Computed values

| compound | symmetry | expt. | functional | result |
|---|---|---|---|---|
| tetragonal CdLiPSe<sub>4</sub> | I-4 | - | r2SCAN | density 4.06 g cm⁻³; E<sub>compound</sub> − E<sub>competing</sub> phases 32 meV per atom; cohesive energy 2.90 eV atom⁻¹ |
| hexagonal Ni<sub>2</sub>SbTe | P-6m2 | - | r2SCAN | density 8.60 g cm⁻³; E<sub>compound</sub> − E<sub>competing</sub> phases 42 meV per atom; cohesive energy 3.73 eV atom⁻¹; DOS at E<sub>F</sub> 0.59 per eV per atom |
| monoclinic Be<sub>2</sub>NO<sub>2</sub>F<sub>5</sub> | C2 | - | optB86b-vdW | density 2.17 g cm⁻³; E<sub>compound</sub> − E<sub>competing</sub> phases 31 meV per atom |
| rhombohedral Zr<sub>3</sub>KC<sub>2</sub>O<sub>2</sub> | R-3m | - | PBEsol | density 5.71 g cm⁻³; DOS at E<sub>F</sub> 0.12 per eV per atom |
| rhombohedral Pd<sub>2</sub>RbSe<sub>3</sub> | R-3m | - | r2SCAN+rVV10 | density 5.72 g cm⁻³; E<sub>compound</sub> − E<sub>competing</sub> phases 0 meV per atom; cohesive energy 3.66 eV atom⁻¹ |
| hexagonal Ag<sub>3</sub>Pt<sub>2</sub> | P6<sub>3</sub>/mmc | - | r2SCAN+rVV10 | density 14.85 g cm⁻³; E<sub>compound</sub> − E<sub>competing</sub> phases 50 meV per atom; cohesive energy 4.37 eV atom⁻¹; DOS at E<sub>F</sub> 0.46 per eV per atom |
| tetragonal CuI<sub>5</sub>Br<sub>4</sub> | I-4 | - | r2SCAN+rVV10 | density 4.49 g cm⁻³; cohesive energy 1.76 eV atom⁻¹ |
| 4H-PbI2 | P63mc | PbI2 (C6 type, P-3m1): density 6.06 g/cm³ | rev-vdW-DF2 | density 6.00 g cm⁻³; E<sub>compound</sub> − E<sub>competing</sub> phases -634 meV per atom |
| orthorhombic KRbS | Pnma | - | r2SCAN | density 2.67 g cm⁻³; E<sub>compound</sub> − E<sub>competing</sub> phases -8 meV per atom; cohesive energy 2.76 eV atom⁻¹ |
| hexagonal Al<sub>3</sub>Au<sub>2</sub>IrHf<sub>3</sub> | P-6 | - | r2SCAN | density 12.48 g cm⁻³; E<sub>compound</sub> − E<sub>competing</sub> phases 53 meV per atom; cohesive energy 5.65 eV atom⁻¹; DOS at E<sub>F</sub> 0.35 per eV per atom |
| monoclinic magnesium metaborate (MgB<sub>2</sub>O<sub>4</sub>) | C2/c | - | r2SCAN | density 3.33 g cm⁻³; E<sub>compound</sub> − E<sub>competing</sub> phases 34 meV per atom; cohesive energy 6.36 eV atom⁻¹ |
| triclinic As<sub>8</sub>O<sub>11</sub> | P-1 | - | r2SCAN | density 3.98 g cm⁻³; E<sub>compound</sub> − E<sub>competing</sub> phases 46 meV per atom; cohesive energy 4.03 eV atom⁻¹ |
| In2TeSe2 | R3m | - | r2SCAN+rVV10 | density 5.76 g cm⁻³; E<sub>compound</sub> − E<sub>competing</sub> phases 23 meV per atom; cohesive energy 3.20 eV atom⁻¹ |
| orthorhombic BeTi<sub>2</sub>Si | Amm2 | - | r2SCAN | density 3.95 g cm⁻³; E<sub>compound</sub> − E<sub>competing</sub> phases 74 meV per atom; cohesive energy 4.99 eV atom⁻¹; DOS at E<sub>F</sub> 0.68 per eV per atom |
| LiScSe2 | P3m1 | - | r2SCAN | density 3.88 g cm⁻³; E<sub>compound</sub> − E<sub>competing</sub> phases 30 meV per atom; cohesive energy 4.47 eV atom⁻¹ |
| orthorhombic AlMgLi<sub>4</sub> | Immm | - | r2SCAN | density 1.22 g cm⁻³; E<sub>compound</sub> − E<sub>competing</sub> phases 18 meV per atom; cohesive energy 2.02 eV atom⁻¹; DOS at E<sub>F</sub> 0.35 per eV per atom |
| hexagonal PtPrSb | P6<sub>3</sub>mc | - | r2SCAN | density 10.22 g cm⁻³; E<sub>compound</sub> − E<sub>competing</sub> phases 15 meV per atom; DOS at E<sub>F</sub> 0.25 per eV per atom |
| Th2Al2C3 | C2/m | - | r2SCAN | density 8.30 g cm⁻³; cohesive energy 6.44 eV atom⁻¹; DOS at E<sub>F</sub> 0.159 per eV per atom |
| K2ZnI2F2 | I4/mmm | - | optB86b-vdW | density 4.23 g cm⁻³; E<sub>compound</sub> − E<sub>competing</sub> phases 73 meV per atom |
| tetragonal CoCaSi | P4/nmm | - | r2SCAN+rVV10 | density 3.91 g cm⁻³; cohesive energy 4.49 eV atom⁻¹; DOS at E<sub>F</sub> 0.425 per eV per atom |
| Na5TaSi2O9 | P4mm | - | r2SCAN | density 3.70 g cm⁻³; cohesive energy 5.34 eV atom⁻¹ |
| CuAlP4 | P43 | - | r2SCAN | density 3.13 g cm⁻³; E<sub>compound</sub> − E<sub>competing</sub> phases 19 meV per atom; cohesive energy 3.84 eV atom⁻¹ |
| half-Heusler ZnNiSb | - | - | r2SCAN | density 8.03 g cm⁻³; E<sub>compound</sub> − E<sub>competing</sub> phases -31 meV per atom; cohesive energy 3.13 eV atom⁻¹; DOS at E<sub>F</sub> 0.36 per eV per atom |
| cubic ZnAuNb<sub>3</sub> | P2<sub>1</sub>3 | - | r2SCAN | density 10.63 g cm⁻³; E<sub>compound</sub> − E<sub>competing</sub> phases 50 meV per atom; cohesive energy 4.97 eV atom⁻¹; DOS at E<sub>F</sub> 0.73 per eV per atom |
| Tl3(BH4)Cl2 | P3m1 | - | vdW-DF-cx | density 6.46 g cm⁻³ |
| LuY3ZrIn3 | P-31m | - | r2SCAN | density 6.65 g cm⁻³; E<sub>compound</sub> − E<sub>competing</sub> phases 41 meV per atom; cohesive energy 4.18 eV atom⁻¹; DOS at E<sub>F</sub> 0.87 per eV per atom |
| NaYP2O7 | P21 | - | r2SCAN | density 2.95 g cm⁻³; E<sub>compound</sub> − E<sub>competing</sub> phases 24 meV per atom; cohesive energy 5.77 eV atom⁻¹ |
| LaPtSb | F-43m | - | r2SCAN | density 9.46 g cm⁻³; E<sub>compound</sub> − E<sub>competing</sub> phases 43 meV per atom; cohesive energy 5.35 eV atom⁻¹ |
| monoclinic hafnium triselenide (HfSe<sub>3</sub>) | P2<sub>1</sub>/m | - | r2SCAN+rVV10 | density 7.30 g cm⁻³; E<sub>compound</sub> − E<sub>competing</sub> phases -14 meV per atom; cohesive energy 4.87 eV atom⁻¹ |
| triclinic ZrSc<sub>2</sub>O<sub>5</sub> | P-1 | - | LDA | density 4.82 g cm⁻³ |
| trigonal Bi<sub>2</sub>Hg<sub>2</sub>Ba | P-3m1 | - | r2SCAN+rVV10 | density 9.25 g cm⁻³; E<sub>compound</sub> − E<sub>competing</sub> phases 94 meV per atom; cohesive energy 2.14 eV atom⁻¹; DOS at E<sub>F</sub> 0.162 per eV per atom |
| tetragonal BiCa | P4/mmm | - | r2SCAN | density 6.74 g cm⁻³; E<sub>compound</sub> − E<sub>competing</sub> phases 93 meV per atom; cohesive energy 3.03 eV atom⁻¹; DOS at E<sub>F</sub> 0.32 per eV per atom |